Calculated properties

Formula, Space group, Method, Remark, ΔH_mix relative to La2S3 (R-3c) and Al2S3 (R-3c) [meV atom⁻¹]
LaAl3S6, R3, HSE06 hybrid DFT, doubtful: the cell and its end members may not have kept one structure, 91.61